Simulation summary

Formula & Symmetry & System & Method & Remark & Result \\
\hline
RuAl & Pm-3m, cubic & isolated [110] nanowire with a diameter of 0.49 nm, made, 6-atom Al3Ru3 repeat unit & r2SCAN & - & bond deficit of the ideal cut normalised to the bulk bond count (r_cut = 3.1 Å) 57 %; proportion of under-coordinated atoms in the unrelaxed, as-cut geometry 100 % \\
CH2CHI/Pt(111) & - & - & optB88-vdW//rev-vdW-DF2 & the same calculation in rev-vdW-DF2 missed its lab check & binding energy to the surface (negative if bound) -2.09 eV; ΔE_form with CH4, HI and H2 gases as the energy reference 0.72 eV \\
Ti3AlC2 & P63/mmc & r2SCAN structure & r2SCAN + Boltzmann transport with a constant relaxation time & this method missed its lab check on Hall coefficients for a constant mean free path; so anisotropic that a polycrystal's value can lie far from the mean & weak-field ordinary Hall coefficient at 295 K with the magnetic field along the a axis 4.09 ×10⁻¹⁰ m³/C; RH (ordinary, B → 0, B ∥ c, T = 295 K, negative if electron-like) 1.15 ×10⁻¹⁰ m³/C; ordinary Hall effect (OHE) coefficient averaged over orientations at 295 K (weak field, negative for electrons) 3.11 ×10⁻¹⁰ m³/C \\
non-crystalline In-Ga oxide of metal composition In:Ga = 1:1 & - & Ga atom (neighbours O at 1.89, 1.90, 1.92 and 2.05 Å; H at 1.71 Å; nearest metal Ga at 3.09 Å; 1.71 Å from the defect) at interstitial H (charge -1; as H on metal; nearest metals Ga at 1.7 Å, In at 2.0 Å, Ga at 3.3 Å, In at 3.3 Å and In at 3.4 Å) & HSE06 on r2SCAN geometries & such values missed their lab check; a learned potential made the glass; usually not the lowest form at this charge & quadrupole interaction constant C_Q of the ⁷¹Ga nucleus 18.1 MHz; quadrupole asymmetry parameter η 0.67 \\